First-principles data

r2SCAN (VASP, unrelaxed, k points: 3) gives wide model 1 of the a-Ti0.50Si0.50/Si interface with B_Si in plane 3 (site 1, 4 Si in the first shell) a segregation energy relative to the bulk of -0.94 eV and an electron injection barrier shift of 0.182 eV.

HSE06 + spin-orbit coupling predicts that P for Si in plane 1 (site 1, with 4 Si as neighbours) at a contact of amorphous Ti0.33Si0.67 on Si, sample 3 has a segregation energy relative to the bulk of -0.79 eV and an electron injection barrier shift of -0.376 eV.

r2SCAN (VASP, unrelaxed, k points: 3) gives substitutional P on Si site 1 (1 Ge and 3 Si neighbours) in plane 3 of the a-Ti0.50(Si,Ge)0.50/Si0.5Ge0.5 contact (wide sample 10) a segregation energy relative to the bulk of -0.71 eV and an electron injection barrier shift of -0.328 eV.

HSE06 + spin-orbit coupling gives a substitutional gallium impurity at the Si0.5Ge0.5/amorphous Ti0.33(Si,Ge)0.67 junction (sample 2, atomic plane 1, germanium site 3, adjacent to 1 titanium, 2 germanium and 1 silicon atoms) a segregation energy relative to the bulk of -0.4 eV and an electron injection barrier shift of 0.160 eV.

HSE06 (VASP, unrelaxed) predicts that substitutional Al on Si site 2 (1 Ti, 2 Ge and 2 Si neighbors) in plane 2 of the amorphous Ti0.50(Si,Ge)0.50/Si0.5Ge0.5 interface (sample 2) has a segregation energy relative to the bulk of -1.03 eV and an electron injection barrier shift of 0.357 eV.

r2SCAN (VASP, unrelaxed, k points: 2) predicts that sample 4 of the contact of amorphous Ti0.33Si0.67 on silicon with Si replaced by Ga at plane 2, site 2 (4 Si neighbours) has a segregation energy relative to the bulk of -0.4 eV and an electron injection barrier shift of 0.538 eV.

HSE06 + spin-orbit coupling gives substitutional Sn on Si site 1 (1 Ge and 3 Si neighbors) in layer 2 of the a-Ti0.50(Si,Ge)0.50/Si0.5Ge0.5 interface (sample 13) a segregation energy relative to the bulk of 0.11 eV and an electron injection barrier shift of -0.005 eV.

HSE06 + spin-orbit coupling gives an amorphous Hf0.50Si0.50 contact on Si (sample 4) with S at void site 3 of the film, next to 1 Hf and 5 Si atoms a segregation energy relative to the bulk of -2.33 eV and an electron injection barrier shift of -0.162 eV.